Ta3Ni4Cu (Pmmm)
functional: MACE-MPA-0 (machine-learned potential)
volume: 13.6 Å³/atom